Compound  Symmetry  Case  Functional  Remark  Result  experiment
Li2SrSe2  P-3m1  -  HSE06  -  computed E_g (direct) 4.13 eV; computed E_g (with SOC) 3.67 eV  -
LaAuO₃ (lanthanum gold oxide)  Pbcm  -  PBEsol  -  magnetization M 0.00 μ_B/atom  -
AgCu₂S₄Sb  I4̄2m  (102) facet  r²SCAN  -  γ_surf 0.35 J m⁻²  -
La-Mg-Ir compound La₄Mg₃Ir₂  P2/m  (100) facet  r²SCAN  -  E_ad of H using r²SCAN -0.56 eV; ΔE_ads(CH₃) at the r²SCAN level 0.20 eV; atomic hydrogen adsorption energy minus CH₃ adsorption energy from the r²SCAN meta-GGA -0.76 eV  -
V2Fe3Pt3  Pmmm  (001) surface  r²SCAN  -  γ_surf 2.30 J m⁻²  -
O₁₂P₃Ti₂Tl  R3̄c  -  r²SCAN  -  r2SCAN-calculated ε_inf 3.92  -
Cu₂S₂Se₂SnZn  Fmm2  N interstitial  the study of a defect (r2SCAN, against HSE06's band edges)  -  defect formation energy E_f (E_F at midgap, most favorable chemical potentials) 3.79 eV; energy to form the interstitial from its elemental reservoir at a mid-gap Fermi level 2.76 eV  -
Ti₂TaC₂ (titanium tantalum carbide)  C2/c  isolated Mn solute atom  PBEsol  -  Mn solution energy E_sol 1.03 eV; dissolution energy of manganese at saturation 1.28 eV; Mn impurity relaxation volume Ω_rel -5.4 Å³  -
ordered HgSe₀.₂S₀.₈  P3m1  (112̄0) facet  r2SCAN+rVV10  -  ionization potential 5.51 eV  -
413 MAX phase AlN₃Ti₄  -  face: (1 0 0)  r²SCAN  -  minimum surface energy among terminations of the (100) plane 1.92 J m⁻²; WF of the (100) termination with the lowest surface energy 3.48 eV  -
Pt5CdAs  P4/mmm  (112) surface  r²SCAN  -  γ_surf 1.34 J m⁻²  -
RhRuS₄ (rhodium ruthenium sulfide)  P2₁/c  -  r²SCAN  -  K_0 154 GPa  -
Be₂(BO₃)(OH)·H₂O  P1  -  r2SCAN+rVV10  -  calculated density 2.09 g/cm3; energy relative to the most stable decomposition products -1 meV atom⁻¹; cohesive energy of the solid 5.35 eV atom⁻¹  Be2(BO3)(OH)(H2O) (berborite): density = 2.05 g/cm³
HfMnB3  Cmcm  -  r²SCAN  -  computed E_g 0.00 eV  -
Sr₂Zn₂As₃ (strontium zinc arsenide)  C2/m  neutral vacant Zn site  r²SCAN  -  change in total cell magnetization due to one vacancy 0.00 Bohr magnetons  -
AsCd₂P₃Si₂  C2  -  G0W0 from r2SCAN (with r2SCAN's spin-orbit coupling added)  -  minimum vertical band gap from one-shot GW with spin-orbit coupling 1.99 eV; computed G0W0+SOC direct–fundamental gap difference 0.00 eV  -
MgBeSe₂ (magnesium beryllium selenide)  Pna2₁  -  HSE06  -  computed E_g 4.12 eV  -
Hf₂TiN₃ (hafnium titanium nitride)  P3̄m1  -  r²SCAN  -  calculated density 11.30 g/cm3; energy relative to the most stable decomposition products 43 meV atom⁻¹; cohesive energy of the solid 7.18 eV atom⁻¹; N(E_F) 0.34 per eV per atom  -
C₂HgN₂S₂  C2/m  -  optB86b-vdW  -  calculated density 3.83 g/cm3; energy relative to the most stable decomposition products 372 meV atom⁻¹  density = 3.71 g/cm³
InGaTe₃ (indium gallium telluride)  Cc  -  r²SCAN  -  V/N 34.7 Å3/atom  -
ScAl7Ti8N16  P-1  -  r²SCAN  -  K_0 274 GPa  -
Ce₂Te₃ (cerium telluride)  Pnma  -  r²SCAN  the magnetic order is undecided  magnetization M 0.00 μ_B/atom  -
CaHf₃N₄ (calcium hafnium nitride)  P6₃/mmc  (0001) facet  r²SCAN  -  r2SCAN molecular adsorption energy of H₂O -1.17 eV  -
BaCu₂Te₂ (barium copper telluride)  Pnma  (210) facet  r²SCAN  -  ionization potential 4.15 eV  -
Ag-Zn-Al compound Ag₂Zn₂Al  C2/c  (201̄) facet  r²SCAN  -  WF 4.61 eV  -
P₂Te₄Zr₅  R3̄m  -  r2SCAN+rVV10  -  E_f -1.28 eV atom⁻¹  -
CCsF₃O  P2₁/c  -  r2SCAN+rVV10  -  magnetization M 0.00 μ_B/atom  -
NdMnSi (neodymium manganese silicide)  P4/nmm  (001) facet  r²SCAN  -  WF 2.60 eV  -
Co₂FeSi (cobalt iron silicide)  Fm3̄m  (110) facet  RPBE  on (110), nearest to Fe  dissociative adsorption barrier of gas-phase H₂ (RPBE) 0.08 eV  -
Ag₄₀LuS₃₂Sb₇  Cm  -  r2SCANh  -  V/N 21.4 Å3/atom  -
Cs-Au-Bi compound CsAu₂Bi₂  P2₁/m  -  r2SCAN+rVV10  -  calculated density 10.62 g/cm3; energy relative to the most stable decomposition products 36 meV atom⁻¹; cohesive energy of the solid 2.89 eV atom⁻¹; N(E_F) 0.49 per eV per atom  -
Mn2Pt5Ge  Cmmm  -  r²SCAN  -  shear modulus 74 GPa; Young's modulus (Y) 197 GPa  -